Simulation summary

Calculations on Tc4N (001) (space group P2/m, monoclinic) with r2SCAN yield a surface energy per unit area of 2.2 J m⁻².

With r2SCAN, we obtain for BiMg2InO6 (space group R3, rhombohedral) a net magnetization of 0.0 μB per atom.

Calculations on the Si2N2O (110) [Cmc2_1]/AlInN2 (010) [Pmc2_1] [wurtzite (10-10)] interface with r²SCAN+rVV10 yield an ideal work of separation of 1.98 J m⁻², a d_min (film–substrate) of 1.75 Å and an interface dipole (ID) of 0.695 eV.

With r²SCAN+rVV10, we obtain for the MgF2 (100) [P4_2/mnm]/Si3N4 (10-10) [P6_3/m] interface, lattice match 2 an ideal work of separation of 1.67 J m⁻², a d_min (film–substrate) of 1.58 Å and an interface dipole (ID) of -0.0718 eV.

With r²SCAN with HSE06 band edges, we obtain for a CrIr gate electrode on HfO2 (remark: a learned potential made the glass; doubtful) a barrier height Φ_Bp of 3.49 eV.

Calculations on Pb (111)/ML BiOCl with r²SCAN+rVV10 with HSE06 band edges (remark: this method failed a lab check: a barrier's change between two contacts, against spectra) yield a barrier height Φ_Bp of 3.86 eV.

With r2SCAN, we obtain for Ba3Al on amorphous HfO2 (remark: a learned potential made the glass; this method failed a lab check: effective work function on HfO₂) a WF_eff of 3.20 eV.

With HSE06 with spin-orbit coupling where it matters, over all directions, we obtain for TlGa3O6 (space group Pna2_1, orthorhombic) (carriers: electrons) an average electron effective mass of 0.25 m_0.

With HSE06, we obtain for Ba3Cd2As2F4 (space group I4/mmm) a theoretical lowest direct bandgap of 1.77 eV and a theoretical band gap including spin-orbit coupling of 1.66 eV.

With r2SCAN, we obtain for the (131) surface of Ta5B6 (space group Cmmm) a work function φ of 4.4 eV.

Calculations on a vertical TiNBr/In2Se3-oct heterostructure of monolayers with r²SCAN+rVV10 with HSE06 band edges (remark: this method failed a lab check: barrier for holes) yield a valence band discontinuity ΔE_v (positive if higher in In2Se3-oct) of 0.0393 eV.

With r²SCAN+rVV10, we obtain for the Mo (100) [Im-3m]/MgF2 (110) [P4_2/mnm] interface, lattice match 3 a d_min (film–substrate) of 2.18 Å and an interface dipole (ID) of -0.162 eV.

Calculations on the In (101) [I4/mmm]/Ag2SO4 (001) [Fddd] interface with r²SCAN+rVV10 (remark: this method failed a lab check: work of separation) yield an ideal work of separation of 0.877 J m⁻².

Calculations on Fm-3m Ag(111) on Fm-3m PbF2(111), fit 3 with r²SCAN+rVV10 yield a d_min (film–substrate) of 2.59 Å and an interface dipole (ID) of 0.463 eV.

Calculations on the Ir2Si (010) [Pnma]/MgO (100) [Fm-3m] interface with r²SCAN+rVV10 yield a d_min (film–substrate) of 1.78 Å and an interface dipole (ID) of 1.98 eV.

With r²SCAN+rVV10 with HSE06 band edges, we obtain for Ca4Al6O13 (100) [I-43m] covered by TiB2 (10-12) [P6/mmm] (remark: this method failed a lab check: a barrier's change between two metals on one substrate) a barrier height Φ_Bn of 0.456 eV and a barrier height Φ_Bp of 5.14 eV.

With r²SCAN+rVV10 with HSE06 band edges, we obtain for Ca2AsI (10-11) [R-3m] covered by CoPt (001) [P4/mmm] (remark: this method failed a lab check: a barrier's change between two metals on one substrate) a barrier height Φ_Bn of 0.805 eV and a barrier height Φ_Bp of 1.30 eV.

With r²SCAN+rVV10, we obtain for the HfW2 (111) [Fd-3m]/TiSb2 (112) [I4/mcm] interface an ideal work of separation of 4.01 J m⁻², a d_min (film–substrate) of 2.79 Å and a ΔΦ (HfW2 relative to TiSb2) of 0.296 eV.

With r²SCAN+rVV10, we obtain for Ta6CN2 (space group P-31c, trigonal) a net magnetization of 0.0 μB per atom.

Calculations on the YF3 (010)/Ir (001) interface with r²SCAN+rVV10 with HSE06 band edges yield a barrier height Φ_Bn of 4.38 eV.

With r2SCAN, we obtain for Ta8CoSi3 (space group P4/mcc, tetragonal) a net magnetization of 0.0 μB per atom.

With r2SCAN, we obtain for Hf2V2C3 (space group R-3m) a net magnetization of 0.0 μB per atom.

With r²SCAN+rVV10 with HSE06 band edges, we obtain for CuAlO2 (01-12) [R-3m] on CuCrO2 (1-102) [R-3m] a valence band discontinuity ΔE_v (positive if higher in CuAlO2) of 0.152 eV and a conduction band discontinuity ΔE_c (positive if higher in CuAlO2) of 0.389 eV.

Calculations on InSb (111)A [F-43m] on TeO2 (100) [P4_12_12], lattice match 2 with r²SCAN+rVV10 with HSE06 band edges yield a valence band discontinuity ΔE_v (positive if higher in InSb) of 2.61 eV and a conduction band discontinuity ΔE_c (positive if higher in InSb) of -1.42 eV.

Calculations on the Hf (10-10) [P6_3/mmc]/ZnSb2O6 (101) [P4_2/mnm] interface with r²SCAN+rVV10 (remark: this method failed a lab check: work of separation) yield an ideal work of separation of 6.89 J m⁻².

With r2SCAN, we obtain for Ti2Be (space group I4/mcm, tetragonal) a calculated density of 4.13 g/cm³, an energy above the lowest-energy combination of other phases of 48 meV/atom, a cohesive energy per atom of 4.47 eV atom⁻¹ and an electronic DOS g(E_F) of 0.46 per eV per atom.

With r²SCAN+rVV10, we obtain for Pm-3m HoRh(110) on 4H SiC(10-10) (remark: this method failed a lab check: work of separation) an ideal work of separation of 3.32 J m⁻².

With r²SCAN+rVV10 with HSE06 band edges, we obtain for CdCl2 (0001) [R-3m] on InGaO3 (10-10) [P6_3/mmc], lattice match 3 a valence band discontinuity ΔE_v (positive if higher in CdCl2) of -1.63 eV and a conduction band discontinuity ΔE_c (positive if higher in CdCl2) of -0.0605 eV.

Calculations on Mo2Ni3P (space group P4_332, cubic) with r2SCAN yield a calculated density of 9.36 g/cm³, an energy above the lowest-energy combination of other phases of -15 meV/atom, a cohesive energy per atom of 5.10 eV atom⁻¹ and an electronic DOS g(E_F) of 0.84 per eV per atom. In experiments on Mo2Ni3P (MgZn2 type, P63/mmc), the density is 9.15 g/cm³ (X-ray density, X-ray diffraction).

With r²SCAN+rVV10, we obtain for the Al2O3 (0001) [R-3c]/Sb2Te3 (0001) [R-3m] interface an ideal work of separation of 0.370 J m⁻², a d_min (film–substrate) of 2.95 Å and an interface dipole (ID) of 0.789 eV.

With r²SCAN+rVV10, we obtain for the MgBr2 (0001) [P-3m1]/ZrCl2 (0001) [R3m] interface an ideal work of separation of 0.192 J m⁻², a d_min (film–substrate) of 3.54 Å and an interface dipole (ID) of 0.0319 eV.

With r²SCAN+rVV10 with HSE06 band edges, we obtain for P6422 TaSi2(10-10) on Pm-3m ScF3(110) (remark: this method failed a lab check: a barrier's change between two metals on one substrate) a barrier height Φ_Bn of 1.95 eV and a barrier height Φ_Bp of 6.84 eV.